Formula	Symmetry	System	Functional	Remark	Substitution energy [eV]
SnFBr	P2$_{1}$/m	O$_{F}$ center, 1 in 12	vdW-DF2	doubtful: it includes the strain energy of another functional's geometry	2.38
alpha-quartz silica	P3$_{2}$21	Be$_{Si}$ center, 1 in 9	HSE	-	6.92
BeZnSe$_{2}$	P$\bar{4}$m2	I$_{Se}$ center, 1 in 16	HSE	doubtful: it includes the strain energy of another functional's geometry	3.23
HfTiSe3Te	P21/m	Ta substituting for Ti, 1 in 4	HSE06+D3(BJ)	doubtful: it includes the strain energy of another functional's geometry	1.36
Cs2SnCl2At2	I4/mmm	F substituting for Cl, 1 in 10	GGA-PBEsol	-	-1.39
HfSn$_{3}$S$_{7}$Se	Cm	Sb$_{S}$ center (site 5 of 7), 1 in 14	rVV10	doubtful: it relaxed to a cell whose proportions differ from the given one's by over 8%	1.20
Pt$_{2}$Zn$_{3}$Sn$_{2}$	P6$_{3}$/mmc	Al$_{Zn}$ center (9-fold site), 1 in 18	PET-OMat-S (machine-learned potential)	-	-0.49
Ti$_{3}$AlC	R$\bar{3}$m	Sn$_{Al}$ center, 1 in 7	r²SCAN	-	-0.01
Ga4SeS3	C2/m	In substituting for Ga (site 4 of 4), 1 in 24	HSE06+D3(BJ)	doubtful: it includes the strain energy of another functional's geometry	0.37
BaCaMg	C2/m	Na$_{Ca}$ center, 1 in 12	r²SCAN	-	0.12
stannite Cu2HgSiTe4	I-42m	Ru substituting for Hg, 1 in 4	GGA-PBEsol	-	1.83
rhombohedral KNbO3	R3m	Pb substituting for K, 1 in 7	HSE	doubtful: it includes the strain energy of another functional's geometry	2.72
Nb$_{3}$Al$_{2}$C	P4$_{1}$32	Cr$_{Nb}$ center, 1 in 24	MACE-MPA-0 (machine-learned potential)	-	1.10
epsilon-indium sulfide	-	Fe$_{In}$ center, 1 in 16	PET-OMat-S (machine-learned potential)	-	1.39
Mg2Mo3O8	P63mc	In substituting for Mg (6-fold site), 1 in 4	HSE	doubtful: it includes the strain energy of another functional's geometry	3.40
SrLaCu$_{2}$As$_{2}$	P$\bar{3}$m1	Sc$_{Sr}$ center, 1 in 4	PET-OMat-S (machine-learned potential)	-	0.89
ordered Ta$_{0.25}$Nb$_{0.75}$As$_{0.25}$P$_{0.75}$	Cm	Sb$_{P}$ center (site 5 of 6), 1 in 12	r²SCAN	-	2.58
perovskite calcium titanate	Pnma	Mg$_{Ca}$ center, 1 in 8	r²SCAN	-	1.86
Zr$_{3}$SnN	Cmcm	Al$_{Sn}$ center, 1 in 6	HSE	-	0.12
Cu2SiSe4	I-42m	S substituting for Se, 1 in 20	PET-OMat-S (machine-learned potential)	-	-0.20
γ′-TaCo$_{3}$	-	Na$_{Ta}$ center, 1 in 8	HSE	-	5.07
Mg3ZnAl3	P63/m	Sn substituting for Al, 1 in 12	r²SCAN	doubtful	0.39
YSc2N3	Cmcm	Si substituting for N (next to 2 Sc and 3 Y), 1 in 18	r²SCAN	-	6.47
La2PtCuGe4	C2	Zr substituting for La (next to 4 Cu, 10 Ge and 1 Pt), 1 in 8	PET-MAD-S 1.6 (machine-learned potential)	-	2.18
anti-CdI2-type dititanium oxide	P$\bar{3}$m1	Al$_{Ti}$ center, 1 in 18	HSE	-	0.83
Hg$_{5}$ZnS$_{3}$Se$_{3}$	P3m1	I$_{Se}$ center (site 1 of 3), 1 in 9	GAM	doubtful	-0.24
Sc3ZrGa12	P4/mmm	Cd substituting for Sc (site 2 of 2), 1 in 6	r²SCAN	-	3.13
HgInCl	I4/mmm	Pb$_{In}$ center, 1 in 10	MACE-MPA-0 (machine-learned potential)	doubtful: it includes the strain energy of another functional's geometry	0.19
Ti$_{2}$Co	Fd$\bar{3}$m	Bi$_{Ti}$ center (6-fold site), 1 in 16	vdW-DF2	-	1.59
MgNi$_{4}$Ga$_{3}$	R$\bar{3}$m	In$_{Ga}$ center (8-fold site), 1 in 12	HSE	-	0.80
NbRu3Si2	P4/mmm	W substituting for Nb, 1 in 4	GGA-PBEsol	-	0.45
InAl$_{2}$BP$_{4}$	R3m	Sn$_{Al}$ center (site 1 of 2), 1 in 8	r²SCAN+rVV10	-	2.22